{"compound": "Al replacing Ni at the Σ9 (221) symmetric tilt boundary about [1-10] in CsCl-type NiAl", "system": "boundary-plane supercell of 0.74 nm² containing one antisite atom", "method": "DFT-PBEsol", "remark": "not checked against measurements", "segregation energy from a substitutional site in bulk NiAl (negative if bound) (most stable site) [eV]": -1.19}
{"compound": "fluorinated w-ZnO(10-10) (11.9 F/nm²)", "system": "ligand transfer F* + AlCl(CH3)2 → Cl* + AlF(CH3)2, which hands Cl to a top Zn atom (originally bonded to 4 F and 1 O), surface unit cell of 1.34 nm²", "method": "RPBE//r2SCAN+rVV10", "remark": "not checked against measurements; the surface is metastable, as it has a lower form", "adsorption energy before reaction (negative if bound) [eV]": -0.58, "reaction energy (from the separated reactants to the separated products) [eV]": -0.58, "reaction energy (from the separated reactants to the adsorbed products, before desorption) [eV]": -0.95, "desorption energy of the gaseous product [eV]": 0.37}
{"compound": "reaction MoO2(acac)2* + O* → MoO2(CH3C(O)CHC(CH2)O)(acac)* + OH* on Mo(321)", "system": "acac: acetylacetonate", "method": "harmonic transition-state theory on rev-vdW-DF2", "remark": "this method missed its lab check on barriers; the barrier may be far too high, as the path may not begin at the reactant's lowest pose", "log10 of the forward rate constant in s⁻¹ (200 °C, per site at unit coverages)": -5.9, "log10 of the forward rate constant in s⁻¹ (300 °C, per site at unit coverages)": -2.6, "log10 of the forward rate constant in s⁻¹ (400 °C, per site at unit coverages)": -0.3, "log10 of the backward rate constant in s⁻¹ (300 °C, per site at unit coverages)": -11.1}
{"compound": "α-cristobalite SiO2(101) surface with a single-silanol density of 4.9 nm⁻²", "system": "reaction O-Si(OEt)3* + H2O → O-Si(OH)(OEt)2* + EtOH (co-reactant's ligand exchange; following O-H* + Si(OEt)4 → O-Si(OEt)3* + EtOH; the grafted Si is bonded to one O of the surface), surface cell area 1.63 nm²", "method": "ωB97M-V//r2SCAN+rVV10 with a CCSD(T) cluster correction", "remark": "not checked against measurements", "adsorption energy before reaction (negative if bound) [eV]": -0.67, "reaction energy (from the separated reactants to the separated products) [eV]": 0.32, "reaction energy (from the separated reactants to the adsorbed products, before desorption) [eV]": -0.04, "desorption energy of the gaseous product [eV]": 0.36}
{"compound": "amorphous In-Ga-Zn oxide (In:Ga:Zn = 2:1:3)", "system": "O atom (neighbours Ga at 1.93 Å (which has 4 O), Zn at 2.02 Å (3 O), Zn at 2.13 Å (4 O), In at 2.14 Å (5 O); 2.79 Å from the defect) at an O vacancy holding one H (charge +1; as H on metal; the missing O was bonded to 1 In, 1 Ga and 2 Zn; nearest metals Ga at 1.8 Å, Zn at 2.0 Å, Zn at 2.4 Å, In at 2.6 Å and Zn at 3.5 Å)", "method": "DFT-r2SCAN", "remark": "such values missed their lab check; a learned potential made the glass", "quadrupole coupling C_Q of ¹⁷O [MHz]": 4.42, "field-gradient asymmetry η": 0.85}
{"compound": "Pt(MeCp)Me3 adsorbed on bare cubic TaN(100), distorted", "system": "coverage 0.65 per nm², intact", "method": "rev-vdW-DF2", "remark": "the same calculation in r2SCAN+rVV10 missed its lab check; partly dissociated, with a bond stretched by over 18%; the thin slab distorts; the surface is metastable, as it has a lower form", "adsorption energy (negative if bound) [eV]": -2.58}
{"compound": "a-Si3N4 surface bearing 4.3 NH2 groups and 4.3 NH groups per nm²", "system": "reaction N-H* + Ru(chd)(CO)3 → N-Ru(CO)3(chd·H)* (Ru(chd)(CO)3 = tricarbonyl(1,3-cyclohexadiene)ruthenium), lateral cell area 1.16 nm², under 10 Pa of gas", "method": "transition-state theory on r2SCAN+rVV10", "remark": "this method missed its lab check on sticking probabilities; a lower path may exist; its edge-sharing tetrahedra may be unusually reactive; one patch of a glass that a learned potential made; the product can fall back, so it assumes a further step that takes 1 s; the slab has a lower form; with estimated vibrations", "log10 of the net rate per site in s⁻¹, ignoring competing reactions (150 °C)": -20.3, "log10 of the net rate per site in s⁻¹, ignoring competing reactions (250 °C)": -19.0, "log10 of the net rate per site in s⁻¹, ignoring competing reactions (350 °C)": -18.2, "log10 of the net rate per site in s⁻¹, ignoring competing reactions (450 °C)": -17.5}
{"compound": "NH/TiN(111) (1 ML, bulk-continuation N sites)", "system": "C atom (in C6H18HfN3; bonded to 3 H and N; one of 6 alike) of the adsorbed product of the step N-H* + Hf(NMe2)4 → N-Hf(NMe2)3* + HNMe2, adsorbed at a surface density of 1.08 × 10¹⁴ per cm²", "method": "PBEsol ΔSCF on r2SCAN+rVV10 geometries", "remark": "its lab check passed, but had no case like this; an idealized termination; the product may have lower forms; the hole is probably overscreened in this small cell", "core-level C 1s binding energy (from the Fermi level, calibrated to one measured line) [eV]": 285.78}
{"compound": "the aqueous cleavage of the Ga-As bond of Ga(OH)2(H2O)-AsH2 (a cluster model of GaAs) by OH⁻", "system": "6 further explicit waters, etchant at 1 mol/L, hydrolysis", "method": "ωB97M-V/SMD//B3LYP-D4", "remark": "this method missed its lab check; rough, as its top isn't a saddle; the metal has fewer neighbors than in many solids, so may react far more easily than its film; the metal may hold too few waters; ωB97M-V's barriers on metals are below measured ones", "Gibbs energy barrier at 25 °C (largest rise from the reactants or any minimum reached first) [kJ/mol]": 76.9, "log10 of the Eyring rate per bond in s⁻¹ (25 °C, 1 mol/L of etchant)": -0.7}
{"compound": "gas-phase DEA reaction C2H5Br + e⁻ → CH3CHBr + H⁻", "system": "parent molecule: bromoethane", "method": "PBE0-D3(BJ)//ωB97X-D3(BJ)", "remark": "not checked against measurements", "thermochemical threshold energy at 0 K [eV]": 3.41}
{"compound": "2H-AlN", "system": "interstitial chromium", "method": "DFT-r2SCAN", "Bader charge of the Cr atom (defect charge +3) [e]": 1.41, "Bader charge of the Cr atom (defect charge +2) [e]": 0.95, "Bader charge of the Cr atom (defect charge +1) [e]": 0.45, "Bader charge of the Cr atom (defect charge 0) [e]": -0.10}
{"compound": "AlBr2Cl(ads) → AlBrCl(ads) + Br(ads) on Al-terminated γ-TiAl(110)", "method": "optB88-vdW//rev-vdW-DF2", "remark": "the same calculation in rev-vdW-DF2 missed its lab check", "activation barrier from the adsorbed reactant [eV]": 0.12, "energy of the transition state relative to the gas-phase reactant [eV]": -1.96}